DFT results

Q: What does DFT (r2SCAN) give for F at the Cu/TiN coincidence phase boundary with (111) planes facing each other and Ti-terminated TiN (energetically preferred site, 0.66 nm² of interface per solute atom, 4:3 surface cells matched at 30°, mismatch strain of -2.4% and -2.4% taken up by TiN) (remark: an idealized interface, with no sites tried inside the TiN)?
A: The shortest F-Ti distance from the solute is 2.01 angstrom, the shortest F-Cu distance from the solute is 2.23 angstrom, the shortest F-N distance from the solute is 2.49 angstrom, the Bader partial charge of the F impurity atom is -0.82 e, the on-site moment of the F solute by Hirshfeld population analysis is 0.00 μB and the Voronoi volume of the F solute is 12.3 Å^3.